Calculated properties

Task: estimate the r2SCAN+rVV10 shifted to the HSE06 gap result for NpPbNa$_{2}$Br$_{8}$ [P2/m].
Answer: index of refraction at 29° to the a-axis for a wavelength of 589 nm 2.00, refractive index at 589 nm for light polarized along b 2.03 and n at 589 nm along the indicatrix axis 31° from the crystallographic c axis 2.06

Task: estimate the r2SCAN shifted to the HSE06 gap + SOC result for Bi$_{4}$Mg$_{2}$Sr$_{3}$Li$_{2}$ [P$\bar{3}$m1].
Answer: refractive index perpendicular to the c axis at 589 nm 4.11 and index of refraction along c at a wavelength of 589 nm 4.49

Task: estimate the r2SCAN+rVV10 shifted to the HSE06 gap result for SnAg$_{2}$Cl$_{6}$ [R$\bar{3}$].
Answer: refractive index perpendicular to the c axis at 589 nm 1.99 and index of refraction along c at a wavelength of 589 nm 1.93

Q: What does r2SCAN+U+rVV10 shifted to the HSE06 gap give for FeCs$_{4}$O$_{3}$ [P$\bar{1}$]?
A: The index of refraction at 56° to the a-axis for a wavelength of 589 nm is 1.98, the n at 589 nm along the indicatrix axis 35° from the crystallographic c axis is 2.03 and the index of refraction at 40° to the a-axis for a wavelength of 589 nm is 2.04.

Task: estimate the r2SCAN shifted to the HSE06 gap result for paraelectric hexagonal GaYO$_{3}$.
Answer: refractive index perpendicular to the c axis at 589 nm 1.94 and index of refraction along c at a wavelength of 589 nm 1.92

Task: estimate the r2SCAN+rVV10 shifted to the HSE06 gap result for ScCsS$_{2}$ [R$\bar{3}$m].
Answer: refractive index perpendicular to the c axis at 589 nm 2.47 and index of refraction along c at a wavelength of 589 nm 2.35

Task: estimate the r2SCAN shifted to the HSE06 gap + SOC result for KPb2LaCl8 [Pmmm].
Answer: a-axis refractive index at 589 nm 2.01, refractive index at 589 nm for light polarized along b 2.03 and index of refraction along c at a wavelength of 589 nm 2.03

Task: estimate the r2SCAN+U shifted to the HSE06 gap result for NASICON-type Na$_{3}$Fe$_{2}$P$_{3}$O$_{12}$ [C2/c].
Answer: n at 589 nm along the indicatrix axis 4° from the crystallographic c axis 1.73, refractive index at 589 nm for light polarized along b 1.75 and refractive index nearly perpendicular to (100) at a wavelength of 589 nm 1.77

Task: estimate the r2SCAN shifted to the HSE06 gap result for CaTa2O6 [P-31m].
Answer: refractive index perpendicular to the c axis at 589 nm 2.06 and index of refraction along c at a wavelength of 589 nm 1.92

Task: estimate the r2SCAN+U+rVV10 shifted to the HSE06 gap result for CoYNaCl$_{6}$ [P$\bar{3}$1c].
Answer: refractive index perpendicular to the c axis at 589 nm 1.79 and index of refraction along c at a wavelength of 589 nm 1.76

Task: estimate the r2SCAN+rVV10 shifted to the HSE06 gap result for CdTl$_{2}$GeS$_{4}$ [I$\bar{4}$2m].
Answer: refractive index perpendicular to the c axis at 589 nm 2.90 and index of refraction along c at a wavelength of 589 nm 3.04

Q: What does r2SCAN+rVV10 shifted to the HSE06 gap give for SnMnK$_{2}$Te$_{4}$ [I$\bar{4}$2m]?
A: The refractive index perpendicular to the c axis at 589 nm is 3.00 and the index of refraction along c at a wavelength of 589 nm is 3.73.

Task: estimate the r2SCAN shifted to the HSE06 gap result for LiSrP [P63/mmc].
Answer: refractive index perpendicular to the c axis at 589 nm 2.86 and index of refraction along c at a wavelength of 589 nm 3.36

Task: estimate the r2SCAN shifted to the HSE06 gap result for AuNa$_{2}$As [Cmcm].
Answer: a-axis refractive index at 589 nm 3.00, refractive index at 589 nm for light polarized along b 4.16 and index of refraction along c at a wavelength of 589 nm 1.74

Task: estimate the r2SCAN+rVV10 shifted to the HSE06 gap result for OsCl$_{2}$F$_{3}$ [P$\bar{1}$].
Answer: n at 589 nm along the indicatrix axis 12° from the crystallographic c axis 1.88, index of refraction at 42° to the a-axis for a wavelength of 589 nm 2.18 and 589 nm refractive index along an indicatrix axis inclined at 41° to b 2.31

Q: What does r2SCAN shifted to the HSE06 gap give for Ba3InAl2O8 [C2/m]?
A: The refractive index at 589 nm for light polarized along b is 1.84, the n at 589 nm along the indicatrix axis 15° from the crystallographic c axis is 1.93 and the index of refraction at 18° to the a-axis for a wavelength of 589 nm is 2.41.

Task: estimate the r2SCAN+rVV10 shifted to the HSE06 gap result for C$_{14}$H$_{18}$N$_{4}$O$_{4}$S$_{2}$ [P$\bar{1}$].
Answer: n at 589 nm along the indicatrix axis 29° from the crystallographic c axis 1.56, 589 nm refractive index along an indicatrix axis inclined at 13° to b 1.84 and index of refraction at 41° to the a-axis for a wavelength of 589 nm 2.20

Task: estimate the r2SCAN+rVV10 shifted to the HSE06 gap result for C$_{20}$H$_{24}$N$_{2}$O$_{6}$ [P$\bar{1}$].
Answer: 589 nm refractive index along an indicatrix axis inclined at 29° to b 1.52, n at 589 nm along the indicatrix axis 32° from the crystallographic c axis 1.87 and index of refraction at 51° to the a-axis for a wavelength of 589 nm 2.61

Q: What does r2SCAN+rVV10 shifted to the HSE06 gap give for Rb2SnAs2S6 [P-3]?
A: The refractive index perpendicular to the c axis at 589 nm is 2.75 and the index of refraction along c at a wavelength of 589 nm is 2.27.

Task: estimate the r2SCAN+rVV10 shifted to the HSE06 gap result for C$_{12}$H$_{22}$BN [P2$_{1}$].
Answer: index of refraction at 32° to the a-axis for a wavelength of 589 nm 1.65, refractive index at 589 nm for light polarized along b 1.66 and n at 589 nm along the indicatrix axis 53° from the crystallographic c axis 1.66

Q: What does r2SCAN shifted to the HSE06 gap give for Hf$_{2}$BeSrN$_{4}$ [Cmcm]?
A: The a-axis refractive index at 589 nm is 3.00, the refractive index at 589 nm for light polarized along b is 2.77 and the index of refraction along c at a wavelength of 589 nm is 2.73.

Task: estimate the r2SCAN shifted to the HSE06 gap result for CdSiAsP [I2$_{1}$2$_{1}$2$_{1}$].
Answer: a-axis refractive index at 589 nm 3.62, refractive index at 589 nm for light polarized along b 3.62 and index of refraction along c at a wavelength of 589 nm 3.66

Task: estimate the r2SCAN shifted to the HSE06 gap + SOC result for Ba$_{2}$PoI$_{2}$ [P$\bar{3}$m1].
Answer: refractive index perpendicular to the c axis at 589 nm 2.30 and index of refraction along c at a wavelength of 589 nm 2.22

Task: estimate the r2SCAN+rVV10 shifted to the HSE06 gap result for Cm$_{4}$O$_{3}$Br$_{4}$ [Pmm2].
Answer: a-axis refractive index at 589 nm 2.83, refractive index at 589 nm for light polarized along b 3.11 and index of refraction along c at a wavelength of 589 nm 2.59